DFT results

Calculations on the etch step (*Si)(*SiH)2Si• + Cl2(g) → (*Si)(*SiH)2SiCl + Cl(g) (the dangling bond taking Cl from Cl2) on Si(110):H (1 H per top Si) (computational cell spanning 1.25 nm² in the surface plane) with r2SCAN+rVV10 (remark: its k-points omit Γ, so the gap may be too wide) yield a calculated band gap of the thin slab before the reaction step, including surface states of 1.21 eV.